Within r²SCAN with spin–orbit coupling, electrons as charge carriers in Ge4Se3S [Pmn2_1] (remark: The undoped crystal's own electrons and holes change the coefficient by 10 μV/K or more up to 10¹⁸ per cm³ at 900 K, and the second set's often at heavier doping and lower temperature too. Those values hang on the gap, and on giving electrons and holes the same relaxation time. r2SCAN usually makes a gap too narrow. HSE06 gives these bands a gap of 1.11 eV) is found to have a (PF/τ)_max (300 K, abs(S) ≥ 100 μV/K) of 17 ×10¹⁰ W/(m K² s).